Within HSE06 + SOC, an InAlSb (25% In)/GaSb heterostructure, pseudomorphic on GaSb(001) is found to have a conduction band offset (GaSb relative to In₀.₂₅Al₀.₇₅Sb) of -0.432 eV, a valence band offset (In₀.₂₅Al₀.₇₅Sb relative to GaSb) of -0.241 eV, a computed band gap of In₀.₂₅Al₀.₇₅Sb of 1.262 eV and a computed band gap of GaSb of 0.589 eV.

a Ge/Si₀.₅₉₃₇₅Ge₀.₃₄₃₇₅Sn₀.₀₆₂₅ heterostructure, pseudomorphic on Si(110) was studied in HSE06 + SOC, where its conduction band offset (Si₀.₅₉₃₇₅Ge₀.₃₄₃₇₅Sn₀.₀₆₂₅ relative to Ge) equals -0.199 eV, its valence band offset (Ge relative to Si₀.₅₉₃₇₅Ge₀.₃₄₃₇₅Sn₀.₀₆₂₅) equals 0.503 eV, its computed band gap of Ge equals 0.173 eV and its computed band gap of Si₀.₅₉₃₇₅Ge₀.₃₄₃₇₅Sn₀.₀₆₂₅ equals 0.477 eV.

Within HSE06 + SOC, an InAlSb (37.5% In)/InGaAs (87.5% In) heterostructure, pseudomorphic on InAs(001) is found to have a conduction band offset (In₀.₈₇₅Ga₀.₁₂₅As relative to In₀.₃₇₅Al₀.₆₂₅Sb) of -1.349 eV, a valence band offset (In₀.₃₇₅Al₀.₆₂₅Sb relative to In₀.₈₇₅Ga₀.₁₂₅As) of 0.462 eV, a computed band gap of In₀.₃₇₅Al₀.₆₂₅Sb of 1.144 eV and a computed band gap of In₀.₈₇₅Ga₀.₁₂₅As of 0.256 eV.

In0.4375Ga0.5625As/InAs0.0625P0.9375 on In0.9375Ga0.0625P(110) was studied in HSE06 + SOC, where its conduction band offset (InAs₀.₀₆₂₅P₀.₉₃₇₅ relative to In₀.₄₃₇₅Ga₀.₅₆₂₅As) equals 0.287 eV, its valence band offset (In₀.₄₃₇₅Ga₀.₅₆₂₅As relative to InAs₀.₀₆₂₅P₀.₉₃₇₅) equals 0.372 eV, its computed band gap of In₀.₄₃₇₅Ga₀.₅₆₂₅As equals 0.670 eV and its computed band gap of InAs₀.₀₆₂₅P₀.₉₃₇₅ equals 1.330 eV.

Within HSE06 + SOC, an AlGaAs (6.25% Al)/AlAsP (12.5% P) heterostructure, pseudomorphic on GaAs(001) is found to have a conduction band offset (AlAs₀.₈₇₅P₀.₁₂₅ relative to Al₀.₀₆₂₅Ga₀.₉₃₇₅As) of 0.002 eV, a valence band offset (Al₀.₀₆₂₅Ga₀.₉₃₇₅As relative to AlAs₀.₈₇₅P₀.₁₂₅) of 0.599 eV, a computed band gap of Al₀.₀₆₂₅Ga₀.₉₃₇₅As of 1.373 eV and a computed band gap of AlAs₀.₈₇₅P₀.₁₂₅ of 1.974 eV.

Within HSE06 + SOC, an In₀.₆₂₅Al₀.₀₆₂₅Ga₀.₃₁₂₅P/InGaAs (18.75% In) heterostructure, pseudomorphic on GaAs(001) is found to have a conduction band offset (In₀.₁₈₇₅Ga₀.₈₁₂₅As relative to In₀.₆₂₅Al₀.₀₆₂₅Ga₀.₃₁₂₅P) of -0.269 eV, a valence band offset (In₀.₆₂₅Al₀.₀₆₂₅Ga₀.₃₁₂₅P relative to In₀.₁₈₇₅Ga₀.₈₁₂₅As) of -0.534 eV, a computed band gap of In₀.₆₂₅Al₀.₀₆₂₅Ga₀.₃₁₂₅P of 1.837 eV and a computed band gap of In₀.₁₈₇₅Ga₀.₈₁₂₅As of 1.035 eV.

an AlGaSb (18.75% Al)/AlGaSb (37.5% Al) heterostructure, pseudomorphic on GaSb(001) was studied in HSE06 + SOC, where its conduction band offset (Al₀.₃₇₅Ga₀.₆₂₅Sb relative to Al₀.₁₈₇₅Ga₀.₈₁₂₅Sb) equals 0.176 eV, its valence band offset (Al₀.₁₈₇₅Ga₀.₈₁₂₅Sb relative to Al₀.₃₇₅Ga₀.₆₂₅Sb) equals 0.082 eV, its computed band gap of Al₀.₁₈₇₅Ga₀.₈₁₂₅Sb equals 0.800 eV and its computed band gap of Al₀.₃₇₅Ga₀.₆₂₅Sb equals 1.058 eV.

an InGaAs (68.75% In)/In₀.₈₁₂₅Ga₀.₁₈₇₅As₀.₀₆₂₅P₀.₉₃₇₅ heterostructure, pseudomorphic on InP(001) was studied in HSE06 + SOC, where its conduction band offset (In₀.₈₁₂₅Ga₀.₁₈₇₅As₀.₀₆₂₅P₀.₉₃₇₅ relative to In₀.₆₈₇₅Ga₀.₃₁₂₅As) equals 0.434 eV, its valence band offset (In₀.₆₈₇₅Ga₀.₃₁₂₅As relative to In₀.₈₁₂₅Ga₀.₁₈₇₅As₀.₀₆₂₅P₀.₉₃₇₅) equals 0.406 eV, its computed band gap of In₀.₆₈₇₅Ga₀.₃₁₂₅As equals 0.477 eV and its computed band gap of In₀.₈₁₂₅Ga₀.₁₈₇₅As₀.₀₆₂₅P₀.₉₃₇₅ equals 1.317 eV.

a Ba₀.₅Ca₀.₅ZrO₃/SrZr₀.₇₅Hf₀.₂₅O₃ heterostructure, pseudomorphic on PrScO₃(001) was studied in a dielectric-dependent hybrid + SOC (remark: this method failed a lab check: barrier for electrons), where its conduction band offset (SrZr₀.₇₅Hf₀.₂₅O₃ relative to Ba₀.₅Ca₀.₅ZrO₃) equals 0.476 eV.

Within HSE06 + SOC, a HgZnS (31.25% Hg)/SiGe (96.875% Ge) heterostructure, pseudomorphic on Al₀.₉₃₇₅Ga₀.₀₆₂₅As(110) (remark: this method failed a lab check: barrier for electrons) is found to have a conduction band offset (Si₀.₀₃₁₂₅Ge₀.₉₆₈₇₅ relative to Hg₀.₃₁₂₅Zn₀.₆₈₇₅S) of 0.404 eV.

Within a dielectric-dependent hybrid + SOC, a KNbO₃/BiGa₀.₂₅Sc₀.₇₅O₃ heterostructure, pseudomorphic on SrTiO₃(001) (remark: this method failed a lab check: barrier for electrons) is found to have a conduction band offset (BiGa₀.₂₅Sc₀.₇₅O₃ relative to KNbO₃) of 1.492 eV.

Within HSE06 + SOC, Si0.75Ge0.25/Si0.3125Ge0.6875 on Si(001) is found to have a conduction band offset (Si₀.₃₁₂₅Ge₀.₆₈₇₅ relative to Si₀.₇₅Ge₀.₂₅) of 0.169 eV, a valence band offset (Si₀.₇₅Ge₀.₂₅ relative to Si₀.₃₁₂₅Ge₀.₆₈₇₅) of -0.453 eV, a computed band gap of Si₀.₇₅Ge₀.₂₅ of 0.935 eV and a computed band gap of Si₀.₃₁₂₅Ge₀.₆₈₇₅ of 0.651 eV.